{"formula": "L12 SnPt3", "case": "ε_biax = -2% in the (001) plane", "xc": "r2SCAN", "mass per unit volume [g/cm3]": 18.20, "mean nearest-neighbor separation [Å]": 2.789, "minimum first-shell distance around Pt [Å]": 2.789, "distance from Pt to its farthest first-shell neighbor [Å]": 2.855, "ε⊥ (normal to the (001) plane) [%]": 2.547}
{"formula": "Mo3V2Zr", "sg": "Cmmm, No. 65", "case": "constrained to the TiV2Mo3 lattice", "xc": "HSE06", "density of electronic states g(E) within roughly 0.2 eV on either side of the Fermi level [states/eV per atom]": 0.739}
{"formula": "Hf3C2N", "sg": "I4/mmm, No. 139", "xc": "r2SCAN", "mass per unit volume [g/cm3]": 13.01, "mean nearest-neighbor separation [Å]": 2.290, "unit cell dimension a [Å]": 3.254, "c [Å]": 13.82, "mean bond length between the Hf site and its 6 nearest neighbours [Å]": 2.302}
{"formula": "SiCO2Cl", "sg": "C2/m", "xc": "SevenNet-0 (machine-learned potential)", "remark": "without LO-TO splitting", "highest optical phonon frequency at Γ [1/cm]": 1465}
{"formula": "Bi2S2Se", "sg": "Immm, No. 71", "xc": "PBEsol", "remark": "doubtful", "average electron effective mass [mₑ]": 0.16}
{"formula": "K3NaCl4", "sg": "Cmmm", "xc": "r2SCAN", "formation energy per atom [eV per atom]": -2.18}
{"formula": "Hg2Cd4S3Se3", "sg": "Cm, No. 8", "xc": "SCAN", "remark": "doubtful: it includes the strain energy of another functional's geometry", "formation energy per atom [eV per atom]": -0.53}
{"formula": "PbSnTe2", "sg": "Pmmn", "xc": "r2SCAN+rVV10+SOC", "mean atomic volume [Å^3/atom]": 32.7}
{"formula": "AlTa5", "sg": "Cmmm, No. 65", "xc": "HSE06", "calculated bandgap energy [eV]": 0.00}
{"formula": "CaScZn4", "sg": "Pmmm", "case": "+1% biaxial strain in the (001) plane", "xc": "r2SCAN", "unit cell dimension a [Å]": 3.372, "unit cell dimension b [Å]": 4.436, "c [Å]": 7.652, "mass per unit volume [g/cm3]": 5.028, "mean nearest-neighbor separation [Å]": 2.678, "minimum first-shell distance around Ca [Å]": 3.097}
{"formula": "NaSe3", "sg": "Imm2, No. 44", "xc": "SevenNet-0 (machine-learned potential)", "remark": "without LO-TO splitting", "highest optical phonon frequency at Γ [1/cm]": 252}
{"formula": "MgSr2BN3", "sg": "P4/mmm, No. 123", "xc": "WC", "mean atomic volume [Å^3/atom]": 15.5}